compound	symmetry	system	functional	result
Pt3Co	Pm-3m, cubic	-	HSE06	calculated E_g 0.00 eV
chalcopyrite CuBSe2	I-42d	+1.5% uniaxial strain along [110]	HSE06	calculated direct gap E_g,dir 2.356 eV
BaAg2PtSi	I4mm, tetragonal	-	PBEsol	cell volume per atom 21.1 Å³ per atom
K6OTe2	Fm-3m	-	TASK	electron effective mass m* 0.46 m_e
Zn2GeSiN4	I-42m, tetragonal	-	PBEsol	hole eff. mass (directional harmonic avg.) 1.227 m_e; G_VRH 107.2 GPa; modulus of elasticity (Hill average) 273.1 GPa; single-crystal elastic constant C11 285.3 GPa; single-crystal elastic constant C12 170.5 GPa
Pd4Zn2CdSn	P4/mmm, tetragonal	-	r²SCAN+SOC	D(E) averaged from about 0.2 eV below to about 0.2 eV above E_F 0.366 states/eV per atom
Na5F4Br	I4/m, tetragonal	-	HSE06	cell volume per atom 15.7 Å³ per atom
InGa2P3	P3m1, trigonal	-	HSE06	calculated E_g 1.87 eV